When NASICON-type TlZr2(PO4)3 is calculated with DFT-r2SCAN, the highest phonon frequency ω_max is 1217 1/cm, the highest Γ-point LO phonon wavenumber is 1217 1/cm, the mean phonon frequency is 465 1/cm, the Debye temp. (from avg. phonon frequency) is 892 K, the largest phonon DOS gap is 352 1/cm and the ZPE is 86.5 meV atom⁻¹. We ran r2SCAN+U on rhombohedral Fe2(SeO4)3 (iron(III) selenate) [R-3, No. 148] and found that its highest phonon frequency ω_max is 986 1/cm, its highest Γ-point LO phonon wavenumber is 982 1/cm, its mean phonon frequency is 403 1/cm, its Debye temp. (from avg. phonon frequency) is 773 K, its largest phonon DOS gap is 337 1/cm and its ZPE is 75.0 meV atom⁻¹. When rhombohedral Y6VO12 [R-3, No. 148] is calculated with DFT-r2SCAN (remark: has imaginary modes; may be too low, without LO-TO splitting), the highest phonon frequency ω_max is 690 1/cm. We ran DFT-r2SCAN on B1 hafnium nitride and found that its highest phonon frequency ω_max is 535 1/cm, its mean phonon frequency is 313 1/cm, its Debye temp. (from avg. phonon frequency) is 601 K, its largest phonon DOS gap is 279 1/cm, its ZPE is 58.2 meV atom⁻¹ and its specific isochoric heat capacity c_v at T = 298 K is 0.207 J/(g K). As measured, it has a Debye temperature of 421 K (B1, calorimetric, computed per mole of metal atoms only, low-temperature specific heat). When monoclinic Ag3PtF7 [Cm, No. 8] is calculated with DFT-r2SCAN, the highest phonon frequency ω_max is 591 1/cm, the highest Γ-point LO phonon wavenumber is 588 1/cm, the mean phonon frequency is 226 1/cm, the Debye temp. (from avg. phonon frequency) is 433 K, the largest phonon DOS gap is 153 1/cm and the ZPE is 41.9 meV atom⁻¹. When orthorhombic Li2B2S5 [Cmcm, No. 63] is calculated with DFT-r2SCAN, the highest phonon frequency ω_max is 972 1/cm, the mean phonon frequency is 347 1/cm, the Debye temp. (from avg. phonon frequency) is 665 K, the largest phonon DOS gap is 338 1/cm, the ZPE is 64.4 meV atom⁻¹ and the specific isochoric heat capacity c_v at T = 298 K is 0.890 J/(g K). When cubic Mn2CoAl [F-43m, No. 216] is calculated with DFT-r2SCAN (remark: may be too low, without LO-TO splitting), the highest phonon frequency ω_max is 360 1/cm. We ran DFT-r2SCAN on rhombohedral KAl3(SO4)2(OH)6 [R-3m, No. 166] and found that its highest phonon frequency ω_max is 3678 1/cm, its highest Γ-point LO phonon wavenumber is 3678 1/cm, its mean phonon frequency is 785 1/cm, its Debye temp. (from avg. phonon frequency) is 1506 K, its largest phonon DOS gap is 2361 1/cm and its ZPE is 146.0 meV atom⁻¹.